First-principles data

Crystal & Symmetry & Theory & Calculated smallest direct gap [eV] \\
\hline
K2NaCl3 & I4/mmm & HSE06@PBE & 6.114 \\